DFT results

Within r2SCAN meta-GGA, a sheet of GaTe (+0.75% biaxial strain in its plane) is found to have an ionisation energy of 5.48 eV.

Within HSEsol, a sheet of ordered CrI$_{0.5}$Br$_{2.5}$ (remark: doubtful) is found to have an ionisation energy of 7.26 eV.

Within r2SCAN meta-GGA, a sheet of HfSeO (+1% in-plane biaxial strain) (remark: doubtful) is found to have an ionisation energy of 3.88 eV.

A sheet of SnSSe was studied in DFT (PBE) (remark: doubtful), where its ionisation energy equals 6.39 eV.

A sheet of ordered In$_{0.75}$Ga$_{0.25}$S was studied in HSE06@PBE (remark: doubtful), where its ionisation energy equals 6.88 eV.

Within HSE06@PBE, a sheet of GeSb$_{2}$SeTe$_{3}$ (remark: doubtful) is found to have an ionisation energy of 4.70 eV.

A sheet of Bi4S3Se3 was studied in SCAN, where its ionisation energy equals 6.34 eV.

Within HSE06 hybrid DFT, a sheet of ZrSnS$_{4}$ is found to have an ionisation energy of 7.24 eV.